DFT results

Calculations on Hg$_2$ZnCdSTe$_3$ [Amm2, #38] (-2.4% (001) biaxial strain) with DFT-PBEsol yield a volume of 29.7 Å³ per atom.